Calculated properties

atomic I adsorbed on Co/Si-terminated CoSi(100) precovered with 1.9 (EtCp) per nm² (1.56 nm² cell) was studied in r2SCAN+rVV10//rev-vdW-DF2 (remark: the same calculation in rev-vdW-DF2 missed its lab check on clean surfaces; the slab's lower magnetic state isn't used), where its surface binding energy of the adsorbate, E_b (negative if bound) equals -2.92 eV.
Ru(acac)3 on Ru(0001) with 13.2 preadsorbed Al atoms per nm² (1.59 nm² cell, acac: acetylacetonate) was studied in optB88-vdW//rev-vdW-DF2 (remark: the same calculation in rev-vdW-DF2 missed its lab check on clean surfaces; the surface itself rearranges; the search may have missed a lower arrangement of the layer), where its surface binding energy of the adsorbate, E_b (negative if bound) equals -2.89 eV and its shift in adsorption energy vs. the clean surface (positive if weaker) equals 0.19 eV.
Within r2SCAN+rVV10, RuCp2 adsorbed on bare β-Mo2N(001) (coverage 0.69 per nm², intact) (remark: this method missed its lab check; partly dissociated, with a bond stretched by over 18%; the surface is metastable, as it has a lower form) is found to have an adsorption energy, negative when adsorption is favourable of -2.60 eV.
Within RPBE//rev-vdW-DF2, CH₃* on Al/Ni-terminated NiAl(110) bearing 1.2 pre-adsorbed N,N′-diisopropylacetamidinate (iPr-amd) ligands per nm² (1.64 nm² cell, iPr-amd: N,N'-diisopropylacetamidinate) (remark: the same calculation in rev-vdW-DF2 missed its lab check on clean surfaces) is found to have a surface binding energy of the adsorbate, E_b (negative if bound) of -0.96 eV.
RhF₆ adsorbed on Si-terminated MnP-structured RhSi(011) (b < a < c) precovered with 7.6 I nm⁻² (lateral cell area: 1.58 nm²) was studied in optB88-vdW//rev-vdW-DF2 (remark: the same calculation in rev-vdW-DF2 missed its lab check on clean surfaces; the layer rearranges into a higher form than its reference, and a lower one may exist), where its surface binding energy of the adsorbate, E_b (negative if bound) equals -4.63 eV.
CH₃Br adsorbed on Si-terminated ZrSi₂(021) (c < a < b) was studied in RPBE//rev-vdW-DF2 (remark: the same calculation in rev-vdW-DF2 missed its lab check), where its surface binding energy of the adsorbate, E_b (negative if bound) equals 0.00 eV and its formation energy referenced to gas-phase CH₄, HBr and H₂ equals 0.84 eV.
MeOH adsorbed on 4H-SiC(000-1), with one H on each top C atom (coverage 1.02 per nm², intact) was studied in r2SCAN+rVV10 (remark: not checked against measurements), where its adsorption energy, negative when adsorption is favourable equals -0.25 eV.
Within RPBE//rev-vdW-DF2, Al(MeCp)(CH3)2 adsorbed on Al-terminated D023-ZrAl3(110) (remark: the same calculation in rev-vdW-DF2 missed its lab check; some starts fell apart, so it may be short-lived) is found to have a surface binding energy of the adsorbate, E_b (negative if bound) of -0.15 eV and a formation energy relative to Al(s), CH₄(g) and H₂(g) of 8.44 eV.
SiCl₃N(CH₃)₂/HfSi(210) (Si termination, lattice parameters b < c < a) was studied in RPBE//rev-vdW-DF2 (remark: the same calculation in rev-vdW-DF2 missed its lab check), where its surface binding energy of the adsorbate, E_b (negative if bound) equals 0.42 eV and its formation energy with gas-phase CH₄, NH₃, SiH₄, HCl and H₂ molecules as reference equals 0.24 eV.
Si₂Cl₆ on bare hex-La₂O₃(0001) (molecular adsorption, coverage 0.83 nm⁻²) was studied in r2SCAN+rVV10 (remark: not checked against measurements; at best metastable, as a reacted form is lower in r2SCAN+rVV10), where its adsorption energy, negative when adsorption is favourable equals -2.15 eV.
acetic acid adsorbed on GaN(10-10), with one NH2 on each top Ga and one H on each top N (molecular adsorption, coverage 1.01 nm⁻²) was studied in ωB97M-V//r2SCAN+rVV10 (remark: not checked against measurements; at best metastable, as a reacted form is lower in r2SCAN+rVV10), where its adsorption energy, negative when adsorption is favourable equals -0.71 eV.
CO on the (110) surface of molybdenum precovered with 6.2 bromine atoms per nm² (lateral cell area: 1.12 nm²) was studied in RPBE//rev-vdW-DF2 (remark: the same calculation in rev-vdW-DF2 missed its lab check on clean surfaces), where its surface binding energy of the adsorbate, E_b (negative if bound) equals -1.36 eV and its shift in adsorption energy vs. the clean surface (positive if weaker) equals 0.09 eV.
Within optB88-vdW//rev-vdW-DF2, MoH2Cp2 adsorbed on Si-terminated tetragonal MoSi2(112) precovered with 3.0 (Cp) per nm² (lateral cell area: 1.65 nm²) (remark: the same calculation in rev-vdW-DF2 missed its lab check on clean surfaces; the search may have missed a lower arrangement of the layer) is found to have a surface binding energy of the adsorbate, E_b (negative if bound) of -1.17 eV.
Ti(CH₃)Cl₃ adsorbed on the CH₃CH(CH₂)CH₃-precovered Al-terminated Al₃Ti(110) surface (3.6 CH₃CH(CH₂)CH₃/nm²) (lateral cell area: 1.4 nm²) was studied in optB88-vdW//rev-vdW-DF2 (remark: the same calculation in rev-vdW-DF2 missed its lab check on clean surfaces), where its surface binding energy of the adsorbate, E_b (negative if bound) equals -0.77 eV.
HI adsorbed on bare monoclinic HfO2(-111) (coverage 0.76 per nm², intact) was studied in HSE06-D3//r2SCAN+rVV10 (remark: not checked against measurements; at best metastable, as a reacted form is lower in r2SCAN+rVV10), where its adsorption energy, negative when adsorption is favourable equals -0.65 eV.
Within rev-vdW-DF2//r2SCAN+rVV10, ZnEt2 adsorbed on bare tetragonal SrTiO3(001), TiO2-ended (molecular adsorption, coverage 0.83 nm⁻²) (remark: not checked against measurements; the real surface's reconstruction is left out; at best metastable, as a reacted form is lower in r2SCAN+rVV10) is found to have an adsorption energy, negative when adsorption is favourable of -1.22 eV.